First-principles data

crystal  system  method  remark  result
silylation channel of the gas-phase MoF5 + SiH2Cl2 reaction leading to Mo(SiHCl2)F4 + HF  -  ωB97X-D3(BJ)  -  activation entropy at 298 K and 1 bar (from separated reactants, doublet path) -173.1 J/(mol K); zero-point contribution to the activation enthalpy (from separated reactants, doublet path) -2.6 kJ/mol
protonolysis reaction W(CH3)6(g) + N2H4(g) → W(NH2NH)(CH3)5(g) + CH4(g)  -  ωB97X-D3(BJ)  -  activation entropy at 298 K and 1 bar (from separated reactants, singlet path) -207.3 J/(mol K); zero-point contribution to the activation enthalpy (from separated reactants, singlet path) 6.1 kJ/mol
the gas-phase silylation ZnCl2 + Si2Cl6 → Zn(SiCl3)Cl + SiCl4  -  ωB97X-D3(BJ)  -  activation entropy at 298 K and 1 bar (from separated reactants, singlet path) -158.0 J/(mol K); zero-point contribution to the activation enthalpy (from separated reactants, singlet path) 0.9 kJ/mol
the gas-phase reaction AlH2(Me-amd) → AlH + HMe-amd  HMe-amd: N,N'-dimethylacetamidine, Me-amd: N,N'-dimethylacetamidinate  PBE0-D3(BJ)  the same calculation in ωB97M-V missed its lab check on main-group barriers; the saddle lies below the separated products; a bond opens before this saddle, over an unknown barrier  activation entropy at 298 K and 1 bar (one step) 1 J/(mol K)